Crystal & Symmetry & Case & Functional & Result \\
\hline
Bi$_{2}$TeO$_{6}$ & Aea2, no. 41 & -1.5% biaxial strain in the (001) plane & HSE06 & calculated minimum direct band gap 2.874 eV \\
ZrSn$_{2}$S$_{4}$Se$_{2}$ & Cm, no. 8 & - & optB88-vdW & calculated minimum direct band gap 1.005 eV \\
C6H10Br2N2Pt & P21/c & - & PBE0 & calculated minimum direct band gap 4.743 eV \\
YBO2Se & Cmc21 & +2.4% uniaxial strain along [010], other dimensions held & HSE06 & calculated minimum direct band gap 3.875 eV; strain energy per atom 2.147 meV per atom; uniaxial normal stress (compression negative) 1.687 GPa \\